Substitutional bromine on the fluorine site in monoclinic Ag2 F1 H2 I1 O1 (space group #4) (1/4 substitution) was studied in mTASK, where its calculated widest gap near the Fermi level equals 2.848 eV and its calculated gap between filled and empty levels equals 2.848 eV.
Within r²SCAN, tetragonal Ga1 Ru4 Sc5 (space group #123) is found to have a density of states within about 0.4 eV of the Fermi level of 0.650 states/eV per atom.
Within HSE, neutral silicon on the germanium site in tetragonal ordered Ge0.5Si0.5O2 (space group #109) (48-atom supercell) is found to have a calculated widest gap near the Fermi level of 5.276 eV and a calculated gap between filled and empty levels of 5.276 eV.
A neutral missing oxygen atom (site 1 of 5) in orthorhombic ordered BaHf0.75Ti0.25O3 (space group #38) (40-atom supercell) was studied in HSE (remark: doubtful), where its net spin moment of the cell equals 0.000 μB.